Computed values

Within r2SCAN ΔSCF on HSE06 geometries, an O atom (bonded to 2 Si at 1.62 Å with an angle of 116°; 3.7 Å from the defect's centre; 1.7 Å into the amorphous SiO2 from the interface) at an O vacancy (charge +2; 0.6 Å into the amorphous SiO2 from the interface) in a stack of o-Hf<sub>0.5</sub>Zr<sub>0.5</sub>O<sub>2</sub>(100)/a-SiO<sub>2</sub> heterostructure (remark: atoms' shifts narrowly missed their lab check; one small model of the interface; the alloy is an ordered stand-in; includes a wider rearrangement of the stack; atoms move off their sites) is found to have an O 1s core-level shift (CLS) referenced to the same atom in the defect-free cell of 2.38 eV.

Within HSE06 ΔSCF on r2SCAN geometries, an O atom (neighbours Ga at 1.81 Å (which has 4 O), Ga at 1.86 Å (4 O), In at 2.12 Å (6 O); 2.06 Å from the defect) at an O vacancy (charge +2; the missing O was bonded to 1 In and 2 Ga; nearest metals Ga at 2.3 Å, Ga at 2.4 Å, In at 2.6 Å, Zn at 2.8 Å and Ga at 3.1 Å) in amorphous In-Ga-Zn oxide (In:Ga:Zn = 2:3:1) (remark: not checked against measurements; a learned potential made the glass; includes a lasting rearrangement of the glass; without the cell's charged background, about 0.2 eV higher per unit of positive charge) is found to have a ΔBE(O 1s) relative to the O mean in the defect-free film of 0.60 eV.

An O atom (neighbours In at 2.04 Å (which has 6 O), In at 2.09 Å (6 O), In at 2.09 Å (5 O)) in amorphous In-Zn oxide (In:Zn = 5:1) (defect-free, quenched sample 5) was studied in LAK ΔSCF on r2SCAN geometries (remark: not checked against measurements; a learned potential made the glass), where its ΔBE(O 1s) relative to the O mean in the defect-free film equals -0.46 eV.

An O atom (bonded to 2 Zr at 2.11 to 2.18 Å and 1 W at 2.11 Å; 1.8 Å from the defect's centre; 2.0 Å into the orthorhombic Hf0.5Zr0.5O2 from the electrode's outer plane that the polarization points towards) at an O vacancy (2.1 Å into the orthorhombic Hf0.5Zr0.5O2 from the electrode's outer plane that the polarization points towards) in a stack of W(001)/orthorhombic Hf<sub>0.5</sub>Zr<sub>0.5</sub>O<sub>2</sub>/W(001) stack with 6.0 extra O atoms per nm² was studied in PBEsol ΔSCF on r2SCAN geometries (remark: atoms' shifts narrowly missed their lab check; one small model of the interface; the stack has a lower, rebuilt form; the shift's zero is unsure by a few tenths of an eV), where its O 1s core-level shift vs. the average line 3–5.5 Å from the metal in pristine orthorhombic Hf<sub>0.5</sub>Zr<sub>0.5</sub>O<sub>2</sub> equals -0.33 eV, its initial-state part of the O 1s shift (relative to the mean line 3 to 5.5 Å from the metal in the orthorhombic Hf0.5Zr0.5O2 without the defect) equals 0.36 eV and its final-state (screening) part of the O 1s shift (relative to the mean line 3 to 5.5 Å from the metal in the orthorhombic Hf0.5Zr0.5O2 without the defect) equals -0.69 eV.

The O atom (of those within 4 Å) whose 1s level changes most at interstitial H (charge -1) in amorphous phase of In-Ga-Zn-O with 4:2:3 cation stoichiometry was studied in r2SCAN ΔSCF (remark: not checked against measurements; a learned potential made the glass; without the cell's charged background, about 0.2 eV higher per unit of positive charge; some sites include a lasting rearrangement of the glass; most sites probably have a lower form), where its site-averaged O 1s CLS (24 sites, site BE minus mean O BE in the defect-free film) equals -0.34 eV, its XPS binding-energy shift of O 1s from the oxygen average in the defect-free film (lowest value among 24 sites) equals -1.13 eV and its O 1s core-level binding energy shift relative to the O average in the defect-free film (maximum over 24 sites) equals 0.58 eV.

Within r2SCAN ΔSCF on HSE06 geometries, an O atom (bonded to 3 Al at 1.88 to 1.95 Å and 1 Zn at 2.22 Å; 5.1 Å from the defect's centre; 0.6 Å into the amorphous Al2O3 from the interface) at an O vacancy (charge 0; 1.0 Å into the amorphous InGaZn4O7 from the interface) in a stack of amorphous InGaZn<sub>4</sub>O<sub>7</sub> with an amorphous Al<sub>2</sub>O<sub>3</sub> overlayer (remark: atoms' shifts narrowly missed their lab check; one small model of the interface; includes a wider rearrangement of the stack; atoms move off their sites) is found to have an O 1s core-level shift (CLS) referenced to the same atom in the defect-free cell of 1.31 eV.

Within r2SCAN ΔSCF, the In<sub>Sn</sub>-In<sub>Sn</sub> complex in α-SnO in P4/nmm, #129 (charge 0, atom: O with 3 Sn at 2.18 to 2.20 Å and 1 In at 2.30 Å, 2.3 Å from the defect) (remark: such values missed their lab check; less sure, as charge may have moved towards the hole) is found to have a ΔE<sub>B</sub>(O 1s) relative to the perfect crystal of -0.12 eV and a screening contribution to the O 1s binding-energy shift with respect to the pristine crystal of 0.00 eV.

Within r2SCAN ΔSCF on r2SCAN+rVV10 geometries, an O atom (bonded to C) of intact adsorbed Co(CO)3(NO) on bare Mo(110) (coverage 0.89 per nm²) (remark: not checked against measurements; a charge-transfer final state, so the main line may lie higher) is found to have an O 1s BE shift (after adding the work function of the surface without adsorbates, reference: O attached to C in Co(CO)<sub>3</sub>(NO) vapor) of -3.02 eV and an O 1s BE shift due to final-state effects, referenced to O bound to C in Co(CO)<sub>3</sub>(NO) vapor (WF of the adsorbate-free surface added to the BE) of -2.41 eV.

Within r2SCAN ΔSCF on HSE06 geometries, an O atom (bonded to 3 Hf at 2.01 to 2.07 Å; 2.1 Å from the defect's centre; 3.0 Å into the amorphous HfO2 from the interface) at interstitial H (charge -1; 2.9 Å into the amorphous HfO2 from the interface) in a stack of amorphous SiO<sub>2</sub> with an amorphous HfO<sub>2</sub> overlayer (remark: atoms' shifts narrowly missed their lab check; one small model of the interface; includes a wider rearrangement of the stack) is found to have an O 1s core-level shift (CLS) referenced to the same atom in the defect-free cell of -0.42 eV.

An O atom (neighbours Zn at 1.90 Å (which has 4 O), Zn at 1.93 Å (4 O), Zn at 2.06 Å (4 O), Ga at 2.06 Å (5 O); 3.17 Å from the defect) at interstitial H (charge -1; as H on metal; nearest metals Zn at 1.7 Å, Zn at 1.9 Å, Zn at 2.0 Å, Zn at 3.1 Å and Zn at 3.4 Å) in amorphous phase of In-Ga-Zn-O with 1:3:6 cation stoichiometry was studied in HSE06 ΔSCF on r2SCAN geometries (remark: not checked against measurements; a learned potential made the glass; usually not the lowest form at this charge; includes a lasting rearrangement of the glass; without the cell's charged background, about 0.2 eV higher per unit of positive charge), where its ΔBE(O 1s) relative to the O mean in the defect-free film equals -0.27 eV.

Within LAK ΔSCF on r2SCAN geometries, the O atom (of those within 4 Å) whose 1s level changes most at an O vacancy (charge 0) in amorphous phase of In-Ga-Zn-O with 1:3:2 cation stoichiometry (remark: not checked against measurements; a learned potential made the glass; some sites include a lasting rearrangement of the glass) is found to have a mean O 1s core-level binding-energy shift over the 4 sites bonded to 1 In, 2 Ga and 1 Zn (relative to the O mean in the defect-free film) of 0.44 eV and a mean O 1s core-level binding-energy shift over the 3 sites bonded to 1 In, 1 Ga and 1 Zn (relative to the O mean in the defect-free film) of -0.26 eV.

Within PBEsol ΔSCF on r2SCAN geometries, La on Zr's site next to a vacancy of O in HfZrO4 in Pc (polar orthorhombic phase, Hf and Zr in alternate (001) planes, charge -3, on the O site with 2 Zr at 2.04 to 2.16 Å and 1 Hf at 2.13 Å, atom: O with 2 Hf at 2.09 to 2.21 Å, 1 Zr at 2.16 Å and 1 La at 2.53 Å, 2.5 Å from the defect) (remark: such values missed their lab check) is found to have an O 1s XPS chemical shift vs. the equivalent site in the defect-free crystal of -0.72 eV and a ΔE<sub>B</sub>(O 1s) relative to the perfect-crystal O site average of -0.50 eV.

Within HSE06 ΔSCF on r2SCAN geometries, an O atom (neighbours In at 2.04 Å (which has 5 O), In at 2.11 Å (5 O), In at 2.14 Å (5 O); 2.62 Å from the defect) at an O vacancy (charge +2; the missing O was bonded to 4 In; nearest metals In at 2.1 Å, In at 2.4 Å, In at 2.4 Å, In at 2.7 Å and In at 3.6 Å) in amorphous phase of In-Ga-Zn-O with 10:1:1 cation stoichiometry (remark: not checked against measurements; a learned potential made the glass; without the cell's charged background, about 0.2 eV higher per unit of positive charge) is found to have a ΔBE(O 1s) relative to the O mean in the defect-free film of -0.22 eV.

Within r2SCAN ΔSCF on HSE06 geometries, an O atom (bonded to 1 N at 1.42 Å and 2 In at 2.17 to 2.23 Å; bonded to the added N; 6.9 Å into the amorphous In3GaZn2O8 from the other interface) at an O vacancy with added N (charge +4; spin moment 1 μB; 6.9 Å into the amorphous In3GaZn2O8 from the interface) in a stack of amorphous In<sub>3</sub>GaZn<sub>2</sub>O<sub>8</sub> with an amorphous Al<sub>2</sub>O<sub>3</sub> overlayer (remark: atoms' shifts narrowly missed their lab check; one small model of the interface; the mean of any spin-split line; includes a wider rearrangement of the stack; an unsure alignment; atoms move off their sites) is found to have an O 1s core-level shift (CLS) referenced to the same atom in the defect-free cell of 3.39 eV.

An O atom (bonded to 2 Al at 1.72 Å with an angle of 133°; 2.8 Å from the defect's centre; 2.1 Å into the amorphous Al2O3 from the interface) at an O vacancy with added N (charge -1; 1.8 Å into the amorphous Al2O3 from the interface) in a stack of amorphous InGaZnO<sub>4</sub> with an amorphous Al<sub>2</sub>O<sub>3</sub> overlayer was studied in r2SCAN ΔSCF on HSE06 geometries (remark: atoms' shifts narrowly missed their lab check; one small model of the interface), where its O 1s core-level shift (CLS) referenced to the same atom in the defect-free cell equals -0.64 eV.

Within PBEsol ΔSCF on r2SCAN geometries, the Zr<sub>Y</sub>-Si<sub>Y</sub> complex in bixbyite Y<sub>2</sub>O<sub>3</sub> (charge -2, on the Y site with 6 O at 2.25 to 2.33 Å and the Y site with 6 O at 2.28 Å, atom: O with 1 Zr at 1.95 Å and 2 Y at 2.19 to 2.35 Å, 2.0 Å from the defect) (remark: such values missed their lab check) is found to have a ΔE<sub>B</sub>(O 1s) relative to the perfect crystal of -1.04 eV.

An O atom (bonded to 1 H at 0.96 Å and 2 Ga at 1.86 to 1.99 Å; bonded to the added H; 3.7 Å into the amorphous InGa3Zn2O8 from the interface) at an O vacancy with added H (charge +3; 4.2 Å into the amorphous InGa3Zn2O8 from the interface) in a stack of amorphous InGa<sub>3</sub>Zn<sub>2</sub>O<sub>8</sub> with an amorphous HfO<sub>2</sub> overlayer was studied in PBEsol ΔSCF on HSE06 geometries (remark: atoms' shifts narrowly missed their lab check; one small model of the interface; includes a wider rearrangement of the stack; atoms move off their sites; the passivant doesn't stay bonded at the defect), where its O 1s core-level shift (CLS) referenced to the same atom in the defect-free cell equals 2.44 eV, its initial-state contribution to the O 1s core-level shift relative to the same atom without the defect equals 1.63 eV and its final-state term of ΔE<sub>B</sub>(O 1s) relative to the same atom in the defect-free model equals 0.81 eV.

Within PBEsol ΔSCF on HSE06 geometries, an O atom (bonded to 3 Zr at 2.02 to 2.45 Å and 1 Hf at 2.22 Å; 2.3 Å from the defect's centre; 2.7 Å into the amorphous Hf0.5Zr0.5O2 from the SiO2/Hf0.5Zr0.5O2 interface nearest the channel's lower face) at an O vacancy (charge +2; 0.9 Å into the amorphous Hf0.5Zr0.5O2 from the SiO2/Hf0.5Zr0.5O2 interface nearest the channel's lower face) in a stack of Hf<sub>0.5</sub>Zr<sub>0.5</sub>O<sub>2</sub>/SiO<sub>2</sub> (IL)/Si(001) (remark: atoms' shifts narrowly missed their lab check; one small model of the interface; includes a wider rearrangement of the stack; atoms move off their sites; a final state kept from drawing electrons into an empty level; includes this model's interface dipole) is found to have an O 1s binding energy shift with respect to the average peak position within the amorphous SiO<sub>2</sub> on top of the channel without the defect of -0.95 eV, an initial-state part of the O 1s shift relative to the mean line inside the amorphous SiO<sub>2</sub> on the channel's upper face without the defect of 0.50 eV and a ΔE<sub>FS</sub>(O 1s) relative to the mean line in defect-free amorphous SiO<sub>2</sub> on the channel's upper face of -1.45 eV.

An O atom (bonded to 1 Si at 1.68 Å and 2 Al at 1.89 to 1.97 Å; 2.3 Å from the defect's centre; 0.6 Å into the amorphous SiO2 from the interface) at an O vacancy with added H (charge -1; 1.4 Å into the amorphous Al2O3 from the interface) in a stack of amorphous SiO<sub>2</sub> with an amorphous Al<sub>2</sub>O<sub>3</sub> overlayer was studied in PBEsol ΔSCF on HSE06 geometries (remark: atoms' shifts narrowly missed their lab check; one small model of the interface; includes a wider rearrangement of the stack), where its O 1s core-level shift (CLS) referenced to the same atom in the defect-free cell equals 1.30 eV, its initial-state contribution to the O 1s core-level shift relative to the same atom without the defect equals 1.61 eV and its final-state term of ΔE<sub>B</sub>(O 1s) relative to the same atom in the defect-free model equals -0.31 eV.

An O atom (neighbours Ga at 1.84 Å (which has 4 O), Ga at 1.87 Å (5 O), In at 2.19 Å (5 O)) in amorphous phase of In-Ga-Zn-O with 1:4:1 cation stoichiometry (pristine, quenched model 4) was studied in HSE06 ΔSCF on r2SCAN geometries (remark: not checked against measurements; a learned potential made the glass), where its ΔBE(O 1s) relative to the O mean in the defect-free film equals 0.08 eV.

An O atom (bonded to 2 Si at 1.61 to 1.62 Å with an angle of 138°; 2.0 Å from the defect's centre; 3.5 Å into the amorphous SiO2 from the interface) at a Si dangling bond (backed by three O) with added F (charge 0; 2.6 Å into the amorphous SiO2 from the interface) in a stack of SiO<sub>2</sub>/Si(001) (model 4) was studied in r2SCAN ΔSCF on HSE06 geometries (remark: atoms' shifts narrowly missed their lab check; one small model of the interface), where its O 1s core-level shift (CLS) referenced to the same atom in the defect-free cell equals 0.31 eV.

An O atom (in C6H14O3V; bonded to C and V; accepting an H bond from O; one of 2 alike) of the adsorbed product of the step O-H* + VO(OiPr)3 → O-VO(OiPr)2* + iPrOH on (0001)-oriented α-Al<sub>2</sub>O<sub>3</sub> with its surface hydroxylated to 15.3 bridging OH per nm² (at a coverage of 0.73/nm²) was studied in PBEsol ΔSCF on r2SCAN+rVV10 geometries (remark: not checked against measurements; the product may have lower forms), where its core-level O 1s binding-energy shift (relative to O bonded to C and V in gaseous VO(OiPr)3) equals -0.85 eV.

Within r2SCAN ΔSCF on r2SCAN+rVV10 geometries, an O atom (bonded to Mo, and to Si of the surface) of intact adsorbed MoOCl4 on 2×1-reconstructed Si(100) slab with both atoms of every dimer singly H-terminated (at a coverage of 0.85/nm²) (remark: not checked against measurements; partly dissociated, with a bond stretched by over 18%; at best metastable, as a reacted form is lower; a bond of the surface opens) is found to have a ΔBE(O 1s) vs. O bonded to Mo in MoOCl<sub>4</sub>(g) of -3.45 eV, an O 1s binding-energy shift excluding final-state relaxation, relative to O bound to Mo in gaseous MoOCl<sub>4</sub> of -2.32 eV and an electronic relaxation part of the oxygen 1s XPS shift, referenced to O attached to Mo in MoOCl<sub>4</sub> vapour of -1.13 eV.

Within PBEsol ΔSCF on r2SCAN geometries, Cd<sub>Hf</sub> in monoclinic HfO<sub>2</sub> in P2<sub>1</sub>/c, #14 (charge 0, atom: O with 1 O at 1.49 Å and 2 Hf at 2.11 to 2.28 Å, 3.0 Å from the defect) (remark: such values missed their lab check; less sure, as charge may have moved towards the hole) is found to have an O 1s XPS chemical shift vs. the equivalent site in the defect-free crystal of 2.49 eV and a ΔE<sub>B</sub>(O 1s) relative to the perfect-crystal O site average of 2.25 eV.

An O atom (of a hydroxyl; neighbours Ga at 2.08 Å (which has 6 O), Zn at 2.08 Å (3 O), Ga at 2.18 Å (5 O); H at 0.997 Å; 1.0 Å from the defect) at interstitial H (charge -1; as a hydroxyl; nearest metals Zn at 2.2 Å, Ga at 2.6 Å, Ga at 2.7 Å, Ga at 2.8 Å and Ga at 2.9 Å) in amorphous gallium zinc oxide with an atomic Ga:Zn ratio of 5:1 was studied in HSE06 ΔSCF on r2SCAN geometries (remark: a learned potential made the glass; metals trap two of the electrons; includes a lasting rearrangement of the glass; without the cell's charged background, about 0.2 eV higher per unit of positive charge), where its ΔBE(O 1s) relative to the O mean in the defect-free film equals 0.30 eV.

Within r2SCAN ΔSCF, an O atom (neighbours Ga at 1.91 Å (which has 5 O), Zn at 1.93 Å (4 O), Zn at 2.05 Å (4 O), Zn at 2.08 Å (4 O); 2.76 Å from the defect) at interstitial H (charge -1; as H on metal; nearest metals Zn at 1.6 Å, Ga at 2.6 Å, Zn at 2.7 Å, Zn at 3.0 Å and Ga at 3.0 Å) in amorphous Ga-Zn oxide (Ga:Zn = 1:5) (remark: not checked against measurements; a learned potential made the glass; usually not the lowest form at this charge; includes a lasting rearrangement of the glass; without the cell's charged background, about 0.2 eV higher per unit of positive charge) is found to have a ΔBE(O 1s) relative to the O mean in the defect-free film of 0.19 eV.

Within PBEsol ΔSCF on r2SCAN+rVV10 geometries, a surface O atom (bonded to 2 H and 2 La; donating 2 H bonds to O; 0.3 Å above the adsorbate-free surface's top heavy atom) beside intact adsorbed hexafluoroacetylacetone (enol) on hydroxylated hexagonal La<sub>2</sub>O<sub>3</sub>(0001) (10.0 OH/nm²) (at a coverage of 0.83/nm²) (remark: its lab check passed, but had no case like this; one of several forms of this termination; the surface is metastable, as it has a lower form; the substrate's O line converged slowly; a bond of the surface opens; a little less sure, as it converged slowly) is found to have a ΔBE(O 1s) vs. the substrate peak of 4.08 eV.

An O atom (bonded to 2 Si at 1.64 to 1.74 Å with an angle of 148°; 1.7 Å from the defect's centre; 0.2 Å into the amorphous HfO2 from the interface) at a Si dangling bond (backed by two Si and one O) (charge -1; 0.1 Å into the Si from the interface) in a stack of HfO<sub>2</sub>/Si(001) was studied in r2SCAN ΔSCF on HSE06 geometries (remark: atoms' shifts narrowly missed their lab check; one small model of the interface), where its O 1s core-level shift (CLS) referenced to the same atom in the defect-free cell equals -0.87 eV.

Within HSE06 ΔSCF on r2SCAN geometries, an O atom (neighbours Ga at 1.83 Å (which has 4 O), Ga at 1.84 Å (4 O), Ga at 1.95 Å (5 O)) in amorphous indium gallium oxide with an atomic In:Ga ratio of 1:5 (pristine, quenched model 7) (remark: not checked against measurements; a learned potential made the glass) is found to have a ΔBE(O 1s) relative to the O mean in the defect-free film of 0.47 eV.

An O atom (bonded to 1 Al at 1.82 Å and 2 Zr at 2.09 to 2.11 Å; 0.2 Å from the defect's centre; at the interface) at an O vacancy (charge +1; spin moment 1 μB; 0.1 Å into the amorphous Al2O3 from the interface) in a stack of amorphous Al<sub>2</sub>O<sub>3</sub> with an amorphous ZrO<sub>2</sub> overlayer was studied in HSE06 ΔSCF (remark: atoms' shifts narrowly missed their lab check; one small model of the interface; the mean of any spin-split line; atoms move off their sites; the defect has rebonded away from its first site), where its E<sub>B</sub> − ⟨E<sub>B</sub>⟩ for O 1s (average taken inside the amorphous ZrO<sub>2</sub> without the defect) equals 0.76 eV.

An O atom (bonded to 3 Al at 1.77 to 1.81 Å; 4.1 Å from the defect's centre; 4.4 Å into the amorphous Al2O3 from the interface at the C face (000-1) of 4H-SiC) at an O vacancy (charge +2; 2.1 Å into the amorphous Al2O3 from the interface at the C face (000-1) of 4H-SiC) in a stack of Al<sub>2</sub>O<sub>3</sub>/4H-SiC(0001) interface was studied in HSE06 ΔSCF (remark: atoms' shifts narrowly missed their lab check; one small model of the interface; includes a wider rearrangement of the stack), where its E<sub>B</sub> − ⟨E<sub>B</sub>⟩ for O 1s (average taken inside the amorphous Al<sub>2</sub>O<sub>3</sub> without the defect) equals 1.07 eV.

Within HSE06 ΔSCF on r2SCAN geometries, a hydroxyl's O at interstitial H (charge +1) in amorphous phase of In-Ga-Zn-O with 3:1:1 cation stoichiometry (remark: a learned potential made the glass; without the cell's charged background, about 0.2 eV higher per unit of positive charge; some sites aren't minima in HSE06; some sites include a lasting rearrangement of the glass) is found to have a site-averaged O 1s CLS (32 sites, site BE minus mean O BE in the defect-free film) of 1.53 eV, a XPS binding-energy shift of O 1s from the oxygen average in the defect-free film (lowest value among 32 sites) of 0.59 eV, an O 1s core-level binding energy shift relative to the O average in the defect-free film (maximum over 32 sites) of 2.05 eV, an O 1s XPS binding energy shift from the oxygen average of the defect-free film, mean of the 5 sites coordinated to 2 In and 1 Zn of 1.55 eV and an average O 1s binding energy shift of the 13 O atoms coordinated by 3 In, with respect to the O average in the defect-free film of 1.63 eV.